CaLa2Hg3 (space group P4/mmm) by PBEsol (remark: without LO-TO splitting) -> highest-frequency Γ mode without LO–TO splitting 156 cm^-1
BaZrAs2O8 (space group P-3, No. 147) by HSE06 -> E_f -2.32 eV per atom
VSCl (space group C2/m, No. 12) by HSE06+D3(BJ) -> volume 17.7 Å^3/atom
Ba3Sr3S2Se4 (space group C2, No. 5) by GW (G₀W₀@PBEsol) -> theoretical bandgap energy 3.24 eV